First-principles data

LDA on r2SCAN+rVV10 geometries gives an isolated ZrO2(111) slab of 8 cation planes built from the cubic P-43m phase (both faces clean, not allowed to lower its symmetry) (remark: not checked against measurements) an energy of the parent bulk crystal relative to the bulk monoclinic (P21/c) phase of 65.1 meV per cation.